Calculated properties

Q: What does PBEsol give for the (1 1 0) AlNiRuTi surface [P4mm, #99] (4.3 Å thin film)?
A: The density of electronic states g(E) within roughly 0.2 eV on either side of the Fermi level is 0.747 states/eV per atom.

Task: estimate the BLYP result for AlRh3 [P6_3/mmc, #194].
Answer: density of electronic states g(E) within roughly 0.2 eV on either side of the Fermi level 0.795 states/eV per atom

Task: estimate the PBE result for the (0 0 1) GaV4S8 surface [F-43m, #216] (14.6 Å thin film).
Answer: density of electronic states g(E) within roughly 0.2 eV on either side of the Fermi level 0.317 states/eV per atom, spin polarisation near the Fermi level -66.34 % and maximum local spin moment 1.353 μ_B

Q: What does PBE give for the (11-20) surface of TaNbC2 [R-3m] (9.5 Å film)?
A: The density of electronic states g(E) within roughly 0.2 eV on either side of the Fermi level is 0.385 states/eV per atom.

Task: estimate the PBE result for the (0 1 0) Zn2PdPt surface [Cmcm, #63] (8.1 Å thin film) (remark: doubtful).
Answer: density of electronic states g(E) within roughly 0.2 eV on either side of the Fermi level 0.356 states/eV per atom

Q: What does r2SCAN give for a (11-20) film of TaTiC (about 9 Å thick, with vanadium in place of the outermost tantalum)?
A: The density of electronic states g(E) within roughly 0.2 eV on either side of the Fermi level is 0.727 states/eV per atom.

Task: estimate the PBE result for the (10-10) MoTiN2 surface [P-3m1, #164] (7.3 Å thin film).
Answer: density of electronic states g(E) within roughly 0.2 eV on either side of the Fermi level 0.569 states/eV per atom

Q: What does PBE give for the (11-20) surface of LuRuS2 [R-3m] (3.9 Å film)?
A: The density of electronic states g(E) within roughly 0.2 eV on either side of the Fermi level is 0.977 states/eV per atom.